Computed values

detailed balance with unit sticking on r2SCAN+rVV10//rev-vdW-DF2 gives C2H4 adsorbed on Si-terminated HfSi(210) (axes b < c < a) (remark: the same calculation in rev-vdW-DF2 missed its lab check on binding energies) a log10 k_des(200 °C) in s⁻¹ of 6.6, a log10 k_des(300 °C) in s⁻¹ of 8.1 and a log10 k_des(400 °C) in s⁻¹ of 9.1.
harmonic transition-state theory on rev-vdW-DF2 gives the Mo(110) surface step Mo(C6H6)* + O* → Mo* + cyclo[CH(O)CHCHCHCHCH]* (remark: this method missed its lab check on barriers; an adsorbate's ring lies on the surface, and has nearly left its metal; only an estimate, as no saddle converged) a base-10 logarithm of the per-site forward rate constant in s⁻¹ at 200 °C and unit coverages of -8.4, a base-10 logarithm of the per-site forward rate constant in s⁻¹ at 300 °C and unit coverages of -4.7 and a base-10 logarithm of the per-site forward rate constant in s⁻¹ at 400 °C and unit coverages of -2.1.
r²SCAN gives O bound to the Ti vacancy in cubic CTi (space group Fm-3m) (O in V_Ti (5 Ti, 2 C nearby), displaced host C, solution energy with vacancy formation, μ_O from O2(g), μ_Ti = elemental Ti) (remark: not checked against measurements) a solution energy E_sol excluding zero-point energy of 1.37 eV and a ZPE-corrected solution energy of 1.40 eV.
r2SCAN with a full core hole predicts that an O atom (neighbours Ga at 1.80 Å (which has 4 O), In at 2.06 Å (5 O), Zn at 2.19 Å (5 O)) in amorphous InGaZnO4 of low density (5.24 g/cm³) (defect-free, quenched sample 5, 1 eV broadening, energy scale calibrated to ZnO's measured peak) (remark: not checked against measurements; a learned potential made the glass) has an O K-edge σ_abs at peak 1 of 3 of 1.01 Mb, a maximum cross-section σ_max of O K-edge absorption peak 2 of 3 of 0.78 Mb and an O K-edge absorption cross section at the 3rd of 3 peaks of 0.50 Mb.
BEEF-vdW on rescaled rev-vdW-DF2 geometries predicts that N at a subsurface interstitial site of the Al/Ni-terminated NiAl(110) surface (weakest-bound of 7 N_ads per cell (10.0 nm⁻²) taken to its lowest-energy N_sub site ≤ 2.15 Å deep, the rest remaining N_ads) (remark: the same calculation in rev-vdW-DF2 missed its lab check on pure metals; the layer reconstructs the surface, and other reconstructions may be lower; reference state: metastable, as a structure with a displaced host atom lies over 1 eV lower) has an energy relative to the adsorbed state N* of 0.92 eV.
r²SCAN predicts that the Ga_Si-Cu_i associate in quartz (O2Si) (space group P3221) (charge-state-specific ground-state geometry) (remark: the supercell may bias an open shell's anisotropy; not checked against measurements) has a lowest eigenvalue of the elastic dipole tensor in charge state +1, with the Fermi level at the VBM (positive for lattice expansion) of -0.9 eV, an intermediate principal component of the defect elastic dipole in charge state +1, Fermi energy at the valence-band maximum, positive for a defect that expands the host of 2.3 eV and a largest principal value of the elastic dipole tensor in charge state +1 with the Fermi level at the VBM (positive for lattice expansion) of 8.1 eV.
r²SCAN predicts that Ar_i migration in tetragonal IrO2 (space group P42/mnm) (Ar adjacent to 3 Ir and 6 O at the highest saddle of the three-dimensional diffusion path, with host Ir shifted out of lattice positions) (remark: rough, from a coarse k-mesh) has an Ω_rel of 21.6 Å^3.
PBE0-D3(BJ) on r2SCAN+rVV10 geometries predicts that the reaction Si-O + H2S → Si-SH + H-O of one molecule with one Si-O bond in organosilicate glass (SiCOH) with one methyl group to each Si (modelled as Si22C22O33H66) (at one 1.63 Å bond picked as typical, with the attacked Si bonded to 3 O and 1 C, and the leaving O to 2 Si at an angle of 133° to the bond) (remark: not checked against measurements; the glass is a bond-switching model) has an encounter complex energy relative to the infinitely separated molecule and glass of -0.02 eV.